formula	space group	system	theory	remark	highest Γ-point phonon frequency [1/cm]
monoclinic Ti2Mo3Ni	Cm	-	MACE-MPA-0 (machine-learned potential)	without LO-TO splitting	234
orthorhombic YIn7N8	Cmmm	-	SevenNet-0 (machine-learned potential)	without LO-TO splitting	473
cubic AuSn2	Fm-3m	-	SevenNet-0 (machine-learned potential)	without LO-TO splitting	82
cubic CoAg	Pm-3m	-	GGA-PBE	without LO-TO splitting	209
trigonal CuZnO2	P3m1	-	GGA-PBEsol	without LO-TO splitting	507
tetragonal InGa2As3	I-4m2	-1.2% biaxial strain in the (001) plane	GFN1-xTB (tight binding)	without LO-TO splitting	242
orthorhombic Ca2TiSnO6	Pmm2	-	rigid-ion Morse (force field)	doubtful; without LO-TO splitting	837
CaPbSn2O6	Pmm2	-	SevenNet-l3i5 (machine-learned potential)	without LO-TO splitting	711
cubic In2Cu	Fm-3m	-	GGA-PBE	without LO-TO splitting	153
cubic ZrPtSi	F-43m	-	optB88-vdW	without LO-TO splitting	253
LuYAl2O6	Imm2	on the lattice of LaYAl2O6	r²SCAN	without LO-TO splitting	714
cubic VFeSb	-	-	LDA	without LO-TO splitting	292
rhombohedral Mg2SeTe	R3m	-	PET-OMat-S (machine-learned potential)	without LO-TO splitting	287
InGa4P2Sb3	R3m	-	PET-OMat-S (machine-learned potential)	without LO-TO splitting	332
cubic OsGe	P2_13	+1.6% biaxial strain in the (111) plane	PET-OMAD-S+D3(BJ) (machine-learned potential)	without LO-TO splitting	317
Ti3Al	P63/mmc	-	GGA-PBEsol	without LO-TO splitting	320